DFT results

DyWO$_4$Cl (C2/m, no. 12) by HSE06 hybrid DFT (remark: 4f levels left out) => calculated smallest valence-to-conduction band separation at the same k-point 4.86 eV, calculated band gap in the presence of spin-orbit coupling 4.44 eV, calculated direct band gap with SOC 4.81 eV
hexagonal molybdenum disilicide by GW (G0W0@HSE06) => calculated smallest valence-to-conduction band separation at the same k-point 0.90 eV, QP weight at the VBM 0.78, spectral weight of the quasiparticle peak at the CBM 0.79, calculated band gap in the presence of spin-orbit coupling 0.36 eV, calculated direct band gap with SOC 0.90 eV
Ba$_2$GaSnAs (P2$_1$/m, no. 11) by HSE06 hybrid DFT => calculated smallest valence-to-conduction band separation at the same k-point 0.53 eV, calculated band gap in the presence of spin-orbit coupling 0.20 eV, calculated direct band gap with SOC 0.54 eV
KAg$_3$Mg$_4$F$_{12}$ (Im$\bar{3}$, no. 204) by HSE06 hybrid DFT => calculated smallest valence-to-conduction band separation at the same k-point 4.59 eV, calculated band gap in the presence of spin-orbit coupling 4.50 eV
C$_3$H$_6$O$_2$ (P2$_1$/c, no. 14) by HSE06 hybrid DFT => calculated smallest valence-to-conduction band separation at the same k-point 6.88 eV, calculated band gap in the presence of spin-orbit coupling 6.80 eV
Gd5Y3O12 (I212121) by HSE06 hybrid DFT => calculated smallest valence-to-conduction band separation at the same k-point 5.33 eV
C$_{18}$H$_{17}$NO$_3$S (P$\bar{1}$, no. 2) by r²SCAN+rVV10 => calculated smallest valence-to-conduction band separation at the same k-point 2.30 eV
pyroxene CaCoGe$_2$O$_6$ by HSE06 hybrid DFT => calculated smallest valence-to-conduction band separation at the same k-point 3.39 eV
PbInPuBr$_6$ (P$\bar{3}$1c, no. 163) by HSE06 hybrid DFT => calculated smallest valence-to-conduction band separation at the same k-point 2.62 eV
RbH$_2$PO$_3$ (rubidium dihydrogen phosphite) (P2$_1$/c, no. 14) by HSE06 hybrid DFT => calculated smallest valence-to-conduction band separation at the same k-point 8.13 eV, calculated band gap in the presence of spin-orbit coupling 8.10 eV
LiPr4CuO8 (Cmmm) by HSE06 hybrid DFT (remark: 4f levels left out) => calculated smallest valence-to-conduction band separation at the same k-point 2.89 eV
Bi$_{10}$Mo$_3$O$_{24}$ (C2, no. 5) by HSE06 hybrid DFT => calculated smallest valence-to-conduction band separation at the same k-point 3.82 eV, calculated band gap in the presence of spin-orbit coupling 3.66 eV, calculated direct band gap with SOC 3.66 eV
CsCd$_2$ScBr$_8$ (C2/m, no. 12) by r²SCAN+rVV10 => calculated smallest valence-to-conduction band separation at the same k-point 2.82 eV
C16H12N2O6Zn (P-1) by HSE06 hybrid DFT => calculated smallest valence-to-conduction band separation at the same k-point 3.89 eV, calculated band gap in the presence of spin-orbit coupling 3.77 eV
NaGaSbH (P3m1) by HSE06 hybrid DFT => calculated smallest valence-to-conduction band separation at the same k-point 1.79 eV, calculated band gap in the presence of spin-orbit coupling 1.20 eV, calculated direct band gap with SOC 1.57 eV
La$_2$MgTiO$_6$ (lanthanum magnesium titanate) (P2$_1$/c, no. 14) by r2SCAN meta-GGA => calculated smallest valence-to-conduction band separation at the same k-point 3.68 eV
RbNa$_2$PmI$_6$ (R3, no. 146) by r²SCAN+rVV10 (remark: 4f levels left out) => calculated smallest valence-to-conduction band separation at the same k-point 3.78 eV, calculated band gap in the presence of spin-orbit coupling 3.41 eV, calculated direct band gap with SOC 3.45 eV
AgScS2 (P3m1) by HSE06 hybrid DFT => calculated smallest valence-to-conduction band separation at the same k-point 3.08 eV, calculated band gap in the presence of spin-orbit coupling 2.54 eV
KGaAl$_2$I$_8$ (P$\bar{3}$, no. 147) by r²SCAN+rVV10 => calculated smallest valence-to-conduction band separation at the same k-point 3.17 eV, calculated band gap in the presence of spin-orbit coupling 3.01 eV
Y$_2$ZnS$_4$ thiospinel by GW (G0W0@r²SCAN) => calculated smallest valence-to-conduction band separation at the same k-point 2.19 eV, QP weight at the VBM 0.77, spectral weight of the quasiparticle peak at the CBM 0.80, calculated band gap in the presence of spin-orbit coupling 2.16 eV, calculated direct band gap with SOC 2.16 eV
C$_9$H$_{15}$NO$_8$ (P2$_1$, no. 4) by HSE06 hybrid DFT => calculated smallest valence-to-conduction band separation at the same k-point 4.33 eV, calculated band gap in the presence of spin-orbit coupling 4.33 eV
LaFeN$_2$ (P3$_1$21, no. 152) by HSE06 hybrid DFT => calculated smallest valence-to-conduction band separation at the same k-point 2.73 eV
Li$_8$As$_2$Po (Immm, no. 71) by HSE06 hybrid DFT => calculated smallest valence-to-conduction band separation at the same k-point 1.99 eV, calculated band gap in the presence of spin-orbit coupling 1.46 eV, calculated direct band gap with SOC 1.99 eV
Na$_2$SrCaCl$_6$ (R3, no. 146) by HSE06 hybrid DFT => calculated smallest valence-to-conduction band separation at the same k-point 6.88 eV, calculated band gap in the presence of spin-orbit coupling 6.86 eV
FeF$_2$ (iron(II) fluoride) (Pbcn, no. 60) by HSE06 hybrid DFT => calculated smallest valence-to-conduction band separation at the same k-point 3.52 eV
AgAuAl$_2$Te$_4$ (I$\bar{4}$2m, no. 121) by HSE06 hybrid DFT => calculated smallest valence-to-conduction band separation at the same k-point 1.16 eV, calculated band gap in the presence of spin-orbit coupling 0.96 eV, calculated direct band gap with SOC 0.96 eV
hydrazine borane (BN$_2$H$_7$) by HSE06 hybrid DFT => calculated smallest valence-to-conduction band separation at the same k-point 7.30 eV, calculated band gap in the presence of spin-orbit coupling 7.30 eV
Ag$_3$SeF (R3, no. 146) by HSE06 hybrid DFT => calculated smallest valence-to-conduction band separation at the same k-point 1.56 eV, calculated band gap in the presence of spin-orbit coupling 1.18 eV
Tl3NpBr6 (P21/c) by r²SCAN+U => calculated smallest valence-to-conduction band separation at the same k-point 2.77 eV, calculated band gap in the presence of spin-orbit coupling 2.27 eV
InUCl$_5$ (C2/c, no. 15) by HSE06 hybrid DFT => calculated smallest valence-to-conduction band separation at the same k-point 2.95 eV
austinite (calcium zinc arsenate hydroxide) by HSE06 hybrid DFT => calculated smallest valence-to-conduction band separation at the same k-point 4.87 eV, calculated band gap in the presence of spin-orbit coupling 4.87 eV
CaLa$_2$ZrO$_6$ (R3, no. 146) by r2SCAN meta-GGA => calculated smallest valence-to-conduction band separation at the same k-point 5.00 eV